Calculations on the reaction Cu(CNCH3)* + Cl* → Cu vacancy + CuCl(CNCH3)(g) at a top Cu atom (originally bonded to 3 Cl) on (110) CuCl surface (cell area 1.60 nm²) with RPBE//r²SCAN+rVV10 (remark: not checked against measurements; the whole slab distorted, so it may not be the real surface) yield a desorption energy of the etch product of 0.24 eV.

With r²SCAN, we obtain for YPt2Sn in P63/mmc (geometry optimized at the r²SCAN level) a ballistic conductance per area (across the (0001) plane) of 0.348 ×10¹⁵ S/m², a ballistic conductance per area (across the (10-10) plane) of 0.581 ×10¹⁵ S/m², a ballistic conductance per area (across the (11-20) plane) of 0.563 ×10¹⁵ S/m² and a ballistic conductance per area (across the (10-11) plane) of 0.553 ×10¹⁵ S/m².

With r²SCAN+rVV10, we obtain for the band of the Si-O stretch of O bonded to Al and Si (mixed with the Al-O stretch of O bonded to Al and Si; one mode per cell) at the reacting site after the step O-H* + SiMe3(NMe2) → O-SiMe3* + HNMe2 on amorphous Al2O3 surface with 7.2 OH groups per nm² (simulation cell of 1.1 nm²) (remark: such values missed their lab check in r2SCAN+rVV10; one small patch, and a learned potential made the glass; the product may have lower forms) a harmonic wavenumber of 1099 cm-1 and a harmonic wavenumber with D in place of H of 1102 cm-1.

Calculations on cleavage on the (110) plane of NaCl in Fm-3m (cut between atomic planes 1.98 Å apart, with Na and Cl outermost on both sides) with r²SCAN yield a rigid separation energy (at a rigid opening of 1.05 Å) of 0.415 J/m², a rigid separation energy (at a rigid opening of 1.4 Å) of 0.544 J/m², a rigid separation energy (at a rigid opening of 1.9 Å) of 0.677 J/m², a rigid separation energy (at a rigid opening of 2.6 Å) of 0.775 J/m², a rigid separation energy (at a rigid opening of 3.6 Å) of 0.831 J/m² and a rigid separation energy (rigidly separated, far apart) of 0.858 J/m².

With r²SCAN+rVV10, we obtain for an unsupported (112) nanosheet comprising 8 cationic layers of t-Hf0.5Zr0.5O2 (P42/nmc) (clean (2×1) surface unit cell, Hf planes alternating with Zr planes, indexed to a 3.6 × 3.6 × 5.2 Å bulk cell) (remark: the same calculation in HSE06 missed its lab check; it may have no barrier to the lower form; only metastable; the k-mesh can miss a band edge) an ionisation energy (from the bulk band edge, mean of both faces) of 7.18 eV.

Calculations on a Ga atom (bonded to 4 O; 3.22 Å from the defect) at interstitial H (charge +1; as a hydroxyl; nearest metals In at 2.6 Å, In at 2.8 Å, In at 2.9 Å, In at 3.0 Å and Ga at 3.1 Å) in non-crystalline In–Ga–Zn oxide with [In]:[Ga]:[Zn] = 2:2:1 with HSE06 on r²SCAN geometries (remark: such values missed their lab check; a learned potential made the glass) yield a quadrupole coupling C_Q of ⁷¹Ga of -15.9 MHz.

Calculations on gaseous TiCl3Br with PBE0-D3(BJ) yield a Ti-Cl distance (centre to ligand) of 2.162 Å, a Ti-Br distance (centre to ligand) of 2.311 Å, an intrinsic atomic orbital charge on the central Ti of 1.14 e and a Bader charge on the central Ti of 2.03 e.

With HISS, we obtain for In-deficient site (V_In) with 2 H added, close to the a-Al2O3/a-In3GaZn2O8 interface (z = 2.3 Å into amorphous In3GaZn2O8, with z = 0 at interface 1) (remark: one site in one model; includes a wider rearrangement of the stack; not checked against measurements) a binding energy (positive if bound) relative to 2 free H atoms (charge +2 before and after) of 9.72 eV, a binding energy (positive if bound) relative to 2 free H atoms (charge -1 before and after) of 9.09 eV, a binding energy (positive if bound) relative to 2 free H atoms (Fermi level at the VBM of amorphous In3GaZn2O8) of 9.72 eV and a binding energy (positive if bound) relative to 2 free H atoms (Fermi level at the CBM of amorphous In3GaZn2O8) of 7.97 eV.

With r²SCAN+rVV10, we obtain for a full inhibitor layer of iodoethane (bound by EtI + H* → C2H5* + HI) on a-Si3N4 slab terminated by NH2 (4.3 nm⁻²) and NH (4.3 nm⁻²) (inhibitor coverage 5.2 nm⁻² (molecules), 1.16 nm² cell) (remark: one patch of a glass that a learned potential made; the full layer is unfavourable at 200 °C and 100 Pa; the slab has a lower form; this layer may not form) a mean length of the C-N bonds to the surface of 1.46 Å, a mean Bader charge of a molecule's largest adsorbed fragment of 0.38 e and a change in the cell's dipole moment from the uninhibited surface (positive if its positive end points outward) of -0.06 e Å.

Calculations on Ge at the Ce position in ceria (CeO₂) in Fm-3m, No. 225 with r²SCAN (remark: this charge state isn't settled) yield a Bader charge of the Ge atom (defect charge -2) of 1.47 e.

Calculations on Ti on Cu's site in CuAl2 in I4/mcm with RPBE on r²SCAN geometries (remark: not checked against measurements) yield a solution energy (against bulk Ti and bulk Cu) of 1.10 eV.

Calculations on one H atom captured in an O vacancy in a-InGaZnO_x (In:Ga:Zn = 2:1:3) (avg. over sites) with HSE06 (relaxed in HSE06) + transition-state theory with r²SCAN prefactors (remark: a learned potential made the glass; not checked against measurements; in r2SCAN it would probably ionise first at some sites) yield a log10 of the lowest-barrier hop's rate per second (charge +1, from H on metal to a hydroxyl, at 100 °C) of -3.4, a log10 of the lowest-barrier hop's rate per second (charge +1, from H on metal to a hydroxyl, at 250 °C) of 1.3 and a log10 of the lowest-barrier hop's rate per second (charge +1, from H on metal to a hydroxyl, at 400 °C) of 3.9.